compound & symmetry & case & theory & remark & result \\
\hline
HfSrF$_{6}$ & R-3m, no. 166 & - & GGA-PBEsol & without LO-TO splitting & highest phonon wavenumber at q = 0 (without LO–TO splitting) 610 cm-1 \\
MgSrO$_{2}$ & P3$_{1}$21, no. 152 & - & AM05 & - & E$_{f}$ -2.67 eV per atom \\
Ag$_{2}$Ca$_{3}$ & P-3m1, no. 164 & - & optPBE-vdW & - & E$_{f}$ -0.27 eV per atom \\
AuAgO$_{2}$ & Cmcm, no. 63 & - & SevenNet-0 (machine-learned potential) & without LO-TO splitting & highest phonon wavenumber at q = 0 (without LO–TO splitting) 494 cm-1 \\
Ta$_{2}$H & I4$_{1}$/amd, no. 141 & - & r²SCAN & - & volume 12.7 Å^3/atom \\
ordered Sc$_{0.4}$Ga$_{0.6}$N & Imm2, no. 44 & - & r²SCAN0 & - & computed band-gap energy 4.63 eV \\
Ni$_{3}$Ca$_{2}$ & P-3m1, no. 164 & - & GGA-PBEsol & without LO-TO splitting & highest phonon wavenumber at q = 0 (without LO–TO splitting) 296 cm-1 \\
GaIn$_{3}$SbAs$_{3}$ & Amm2, no. 38 & +3.6% (100) biaxial strain & AM05 & - & volume 30.0 Å^3/atom \\
NaKSe & P4/nmm, no. 129 & - & MACE-MPA-0 (machine-learned potential) & - & B$_{0}$ 20 GPa \\
Pt$_{2}$Nb & I4/mmm, no. 139 & - & WC & - & DOS near E$_{F}$ (about ±0.2 eV) 0.486 states/eV per atom; average electron speed at the Fermi level 4.608 10⁵ m/s \\
TaZrCGe & P-6m2 & - & r²SCAN & - & crystallographic density D$_{x}$ 9.731 g/cc; mean nearest-neighbor separation 2.380 Å; unit-cell parameter a 3.277 Å; c 13.09 Å; average of the 3 shortest interatomic distances from the Ta site 2.216 Å \\
MoTi$_{3}$N$_{2}$ & Imma, no. 74 & - & GGA-PBEsol & - & DOS near E$_{F}$ (about ±0.4 eV) 0.646 states/eV per atom \\